According to DFT (r2SCAN), AlPt₃Ca₂ (R3̄m) has a free-carrier plasma energy without interband screening of 4.01 eV, a lowest principal unscreened plasma frequency of 3.95 eV, a lowest volume plasmon energy Ep of 11.76 eV, a quasi-static Q_LSPR (−ε1/ε2) at 633 nm of 0.48, a fraction of incident sunlight absorbed by an opaque specimen of 37 % and a visible light transmittance of a 10 nm film of 28 %.
According to DFT (r2SCAN), RhV (Cmmm) has a free-carrier plasma energy without interband screening of 3.53 eV, a lowest principal unscreened plasma frequency of 2.99 eV, a lowest volume plasmon energy Ep of 10.65 eV, a fraction of incident sunlight absorbed by an opaque specimen of 37 %, a visible light transmittance of a 10 nm film of 11 % and a width of the energy range where the principal components of Re ε differ in sign of 0.00 eV.
According to DFT (r2SCAN), Ga₃Ni₂Y (P6/mmm) has a free-carrier plasma energy without interband screening of 3.82 eV, a lowest principal unscreened plasma frequency of 3.61 eV, a lowest volume plasmon energy Ep of 14.77 eV, a quasi-static Q_LSPR (−ε1/ε2) at 633 nm of 0.17, a fraction of incident sunlight absorbed by an opaque specimen of 41 % and a visible light transmittance of a 10 nm film of 33 %.
At the DFT (r2SCAN) level, Sr2ScIr4Sn3 (P-4m2) shows a free-carrier plasma energy without interband screening of 3.14 eV, a lowest principal unscreened plasma frequency of 2.51 eV, a lowest volume plasmon energy Ep of 13.67 eV, a fraction of incident sunlight absorbed by an opaque specimen of 48 %, a visible light transmittance of a 10 nm film of 32 % and a width of the energy range where the principal components of Re ε differ in sign of 0.00 eV.
At the DFT (r2SCAN) level, GaCa₂Si (Amm2) shows a free-carrier plasma energy without interband screening of 2.63 eV, a lowest principal unscreened plasma frequency of 1.40 eV, a lowest volume plasmon energy Ep of 13.06 eV, a threshold photon energy ħω_ib for interband absorption of 0.37 eV, a fraction of incident sunlight absorbed by an opaque specimen of 56 % and a visible light transmittance of a 10 nm film of 29 %.
At the DFT (r2SCAN) level, Cu₅Pd₆Sb (Cmmm) shows a free-carrier plasma energy without interband screening of 5.03 eV, a lowest principal unscreened plasma frequency of 4.41 eV, a quasi-static Q_LSPR (−ε1/ε2) at 633 nm of 0.36, a fraction of incident sunlight absorbed by an opaque specimen of 35 %, a visible light transmittance of a 10 nm film of 26 % and a width of the energy range where the principal components of Re ε differ in sign of 0.00 eV.
According to DFT (r2SCAN), Al₂PdRu (Fm3̄m) has a free-carrier plasma energy without interband screening of 4.91 eV, a lowest volume plasmon energy Ep of 19.91 eV, a quasi-static Q_LSPR (−ε1/ε2) at 633 nm of 0.15, a fraction of incident sunlight absorbed by an opaque specimen of 45 %, a visible light transmittance of a 10 nm film of 35 % and an avg. Im ε_inter for λ from 800 to 2500 nm of 26.
At the DFT (r2SCAN) level, Sn₂Cu₄Zr₃ (P6̄2m) shows a free-carrier plasma energy without interband screening of 1.75 eV, a lowest principal unscreened plasma frequency of 1.46 eV, a lowest volume plasmon energy Ep of 15.06 eV, a fraction of incident sunlight absorbed by an opaque specimen of 47 %, a visible light transmittance of a 10 nm film of 22 % and a width of the energy range where the principal components of Re ε differ in sign of 0.00 eV.
According to DFT (r2SCAN), SnZnPdIr (I4̄m2) has a free-carrier plasma energy without interband screening of 6.28 eV, a lowest principal unscreened plasma frequency of 5.08 eV, a lowest volume plasmon energy Ep of 15.70 eV, a quasi-static Q_LSPR (−ε1/ε2) at 633 nm of 0.08, a fraction of incident sunlight absorbed by an opaque specimen of 40 % and a visible light transmittance of a 10 nm film of 33 %.
According to DFT (r2SCAN), ScY₃As₄ (Cmmm) has a free-carrier plasma energy without interband screening of 1.91 eV, a lowest volume plasmon energy Ep of 16.38 eV, a fraction of incident sunlight absorbed by an opaque specimen of 61 %, a visible light transmittance of a 10 nm film of 37 %, a width of the energy range where the principal components of Re ε differ in sign of 0.00 eV and an avg. Im ε_inter for λ from 800 to 2500 nm of 6.4.
At the DFT (r2SCAN) level, AgAu2 (Cmcm) shows a free-carrier plasma energy without interband screening of 8.26 eV, a lowest principal unscreened plasma frequency of 7.91 eV, a quasi-static Q_LSPR (−ε1/ε2) at 633 nm of 6.5, a fraction of incident sunlight absorbed by an opaque specimen of 18 %, a visible light transmittance of a 10 nm film of 65 % and a width of the energy range where the principal components of Re ε differ in sign of 0.00 eV.
At the DFT (r2SCAN) level, Y₆CO₃N₂ (C2/m) shows a free-carrier plasma energy without interband screening of 4.98 eV, a lowest principal unscreened plasma frequency of 4.86 eV, a lowest volume plasmon energy Ep of 1.98 eV, a transparency window width above the plasmon energy of 0.32 eV, a quasi-static Q_LSPR (−ε1/ε2) at 633 nm of 0.21 and a fraction of incident sunlight absorbed by an opaque specimen of 44 %.